Calculated properties

| Crystal | Space group | System | Theory | Mean outward NN displacement Δr around the defect [angstrom] | Maximum host-atom displacement [angstrom] |
|---|---|---|---|---|---|
| GaAl3Sb2As2 | #6 | point defect V_Al⁰ (site 3 of 3), periodic cell with 32 atoms | r2SCAN | -0.151 | 0.190 |